Computed values

formula	symmetry	system	functional	remark	substitution energy [eV]
β-gallium selenide	-	Ta substitutional on Se (Ta(Se)), 1/16 substitution	r²SCAN+D3(BJ)	-	5.57
MgPd7As2Te2	I4/mmm	P substituting for As, 1 in 4	MACE-MPA-0 (machine-learned potential)	-	-0.27
Ti2IrSi2	C2/m	Ru substituting for Ir, 1 in 6	PET-OMat-S (machine-learned potential)	-	0.47
Ga2AgSe4	P-42m	In substitutional on Ag (In(Ag)), 1/4 substitution	r²SCAN	-	-2.00
Ba5Al6	P-6m2	K substituting for Ba (5-fold site), 1 in 15	LDA	doubtful: it includes the strain energy of another functional's geometry	1.03
Al4Cu4La3	I-42m	Zn substitutional on Cu (Zn(Cu)), 1/12 substitution	PET-OMat-S (machine-learned potential)	-	-0.05
Bi3Pt2Te	P-3	Pd substitutional on Pt (Pd(Pt)) (next to 6 Bi), 1/12 substitution	r²SCAN	-	0.31
SnTi2NbS8	C2	In substitutional on Ti (In(Ti)) (site 1 of 2), 1/8 substitution	LDA	doubtful: it includes the strain energy of another functional's geometry	3.09
Ti4AuGa3	P4/mmm	Ge substituting for Ga (site 2 of 2), 1 in 12	r²SCAN	-	0.04
orthorhombic calcium zirconate	Pnma	Ru substitutional on Zr (Ru(Zr)), 1/8 substitution	GGA-PBEsol	-	7.83
InTlBr3	R3	Pb substitutional on In (Pb(In)) (site 2 of 2), 1/6 substitution	r²SCAN	-	0.19
Nb5Si3	Fmmm	Au substituting for Nb (11-fold site), 1 in 20	r²SCAN+SOC	doubtful: it includes the strain energy of another functional's geometry	2.35
WGeSi	P4mm	Ga substitutional on Si (Ga(Si)) (next to 1 Ge, 4 Si and 5 W), 1/16 substitution	r²SCAN	-	0.43
Cu2Au13	P-1	In substitutional on Au (In(Au)) (site 6 of 7), 1/26 substitution	LDA	doubtful: it includes the strain energy of another functional's geometry	-0.62
In2ZnSSe3	P1	Sb substitutional on Se (Sb(Se)) (site 2 of 3), 1/15 substitution	r²SCAN+rVV10	doubtful: it includes the strain energy of another functional's geometry	2.00
TlAgFr2I6	Fm-3m	Sn substitutional on Tl (Sn(Tl)), 1/4 substitution	SCAN+rVV10	doubtful: it includes the strain energy of another functional's geometry	-0.88
Cu2SrO2	I41/amd	Fe substitutional on Cu (Fe(Cu)), 1/12 substitution	GGA-PBEsol	-	0.71
La2InGe2	P4/mbm	Ga substituting for In, 1 in 6	r²SCAN+SOC	doubtful: it includes the strain energy of another functional's geometry	0.32
ordered Mg2PtIn0.5Al0.5	P-6m2	Zn substitutional on In (Zn(In)), 1/4 substitution	TM	doubtful: it includes the strain energy of another functional's geometry	0.05
Ca4Zn2Al	R-3m	Ge substituting for Al, 1 in 4	BLYP	doubtful: it includes the strain energy of another functional's geometry	-0.64
RbKAgP	Amm2	Sr substituting for Rb, 1 in 8	optB88-vdW	doubtful: it includes the strain energy of another functional's geometry	-0.09
CsCl-type RhIn	Pm-3m	Sb substituting for Rh, 1 in 16	r²SCAN	-	3.57
kagome metal potassium vanadium antimonide	-	Si substitutional on Sb (Si(Sb)) (3-fold site), 1/15 substitution	LDA	doubtful: it includes the strain energy of another functional's geometry	0.27
Pd (palladium)	-	Ge substitutional (Ge(Pd)), 1/27 substitution	r²SCAN	-	-1.69